- K2CrS3 (space group C2/c): hybrid DFT (HSE06) calculated least direct gap 1.17 eV
- LiSrCuF$_{6}$ (space group P312): hybrid DFT (HSE06) calculated least direct gap 4.46 eV
- K$_{2}$B$_{4}$O$_{5}$(OH)$_{4}$·H$_{2}$O (space group P$\bar{1}$): DFT (r2SCAN) calculated least direct gap 5.97 eV
- K$_{3}$CuMg$_{2}$Cl$_{9}$ (space group C2/m): hybrid DFT (HSE06) calculated least direct gap 2.38 eV